DFT results

| Formula | Symmetry | System | Method | Remark | Result |
|---|---|---|---|---|---|
| Ir3S8 | R-3, #148 | - | r2SCAN meta-GGA | - | net magnetic moment μ 0.00 μB per atom |
| Sc2IrO6 | P321, #150 | gap: HSE06, wavelength: 365, period: 100, width: 30, height: 150 | r2SCAN with the gap of HSE06, with independent particles | - | n_film(365 nm) 2.63; film extinction coefficient at 365 nm 0.85 |
| In4AsSe3 | I4/mmm | - | r2SCAN meta-GGA | - | r2SCAN pairing gap variation over the Fermi surface, with spin-orbit correction if any 35 %; London magnetic penetration depth of the defect-free crystal (r2SCAN plus any SOC correction) 42 nm; r2SCAN superconducting coherence length in the clean limit, including any spin-orbit correction 235 nm; λep⟨(ħω)²⟩ in r²SCAN, including any correction for spin–orbit coupling 109 meV²; logarithmic moment ω_log of the Eliashberg spectral function at the r2SCAN level, after any spin-orbit correction 11.2 meV |
| MgZnO2 | Pna2_1, #33 | temperature: 900, bands: hse06, carriers: electrons, doping: 19 | strained cells' levels (r2SCAN, without spin-orbit coupling) | - | CBM deformation potential E_def 3.2 eV |
| BiCuP2Te6 | R-3, #148 | gap: HSE06, wavelength: 589, thickness: 500 | r2SCAN+rVV10 with independent particles and HSE06's gap, where absorption reaches 1 per μm | by direct transitions alone, 0.28 eV above the indirect gap | photon energy at which the absorption coefficient reaches 1 μm⁻¹ 1.44 eV |
| Mg3ZnSe4 | Pmn2_1, #31 | temperature: 300 | Boltzmann equation in r2SCAN | - | isotropic average of the lattice thermal conductivity tensor at room temperature (Boltzmann transport, r2SCAN meta-GGA) 12.24 W m-1 K-1; κ_lat along the lowest-conductivity axis (T = 300 K, BTE, r²SCAN) 12.14 W m-1 K-1; κL anisotropy (max/min) at room temperature from the r²SCAN phonon BTE 1.02; average frequency-normalised phonon broadening at room temperature at the r2SCAN level 0.8 %; fraction of the phonon thermal conductivity carried by interband tunneling at room temperature (r2SCAN BTE) 1.00 % |
| Hf2TiO6 | Pbcn, #60 | - | r2SCAN meta-GGA | - | volume 11.4 Å³ per atom |
| silver antimony disulfide (AgSbS2) | Pnma, #62 | - | HSE06+D3 | - | net magnetic moment μ 0.00 μB per atom |
| cubic BaCl2 | Fm-3m | - | HSE06, on the structure from r2SCAN+rVV10 | - | ε∞ (HSE06) 2.76 |
| alpha-anhydrous magnesium sulfate (112) | - | - | r2SCAN meta-GGA | - | ionization potential (IP) 8.31 eV |
| BeZnSi2As4 | I-4 | - | r2SCAN meta-GGA | - | a-axis lattice thermal conductivity at room temperature (r2SCAN, phonon BTE) 40.61 W m-1 K-1; b-axis lattice thermal conductivity at room temperature from the Boltzmann transport equation with r2SCAN 40.61 W m-1 K-1; lattice contribution to the c-axis thermal conductivity at room temperature from Boltzmann transport theory at the r2SCAN level 36.45 W m-1 K-1; cutoff MFP giving half of the total lattice thermal conductivity at room temperature by the BTE with the r2SCAN meta-GGA 424.4 nm; mean κ_lat at room temperature with no phonon–isotope scattering (r2SCAN phonon BTE) 41.05 W m-1 K-1; Γ_4ph/Γ_total of heat-carrying phonons at room temperature (r2SCAN, BTE) 7.6 % |
| Zr5N6 | C2/m, #12 | - | isotropic Eliashberg theory in r2SCAN | - | superconducting critical temperature Tc from the isotropic Eliashberg equations 12.2 K |
| YCu4Si2 (041) | Cmmm, #65 | - | r2SCAN meta-GGA | - | vacuum work function 4.20 eV |
| Mn6Ru2H | I4/mmm, #139 | - | r2SCAN meta-GGA | - | ρ 7.77 g/cm3; energy above the convex hull of competing phases 32 meV per atom; cohesive energy 3.91 eV per atom; DOS at EF 0.41 per eV per atom |
| GeSi7O16 | Immm, #71 | - | r2SCAN meta-GGA | - | a-axis lattice thermal conductivity at room temperature (r2SCAN, phonon BTE) 41.81 W m-1 K-1; b-axis lattice thermal conductivity at room temperature from the Boltzmann transport equation with r2SCAN 44.31 W m-1 K-1; lattice contribution to the c-axis thermal conductivity at room temperature from Boltzmann transport theory at the r2SCAN level 49.92 W m-1 K-1; cutoff MFP giving half of the total lattice thermal conductivity at room temperature by the BTE with the r2SCAN meta-GGA 98.5 nm; mean κ_lat at room temperature with no phonon–isotope scattering (r2SCAN phonon BTE) 46.57 W m-1 K-1; Γ_4ph/Γ_total of heat-carrying phonons at room temperature (r2SCAN, BTE) 2.0 % |
| NaInSn2 | P2_12_12_1, #19 | - | r2SCAN meta-GGA | - | volume 30.0 Å³ per atom |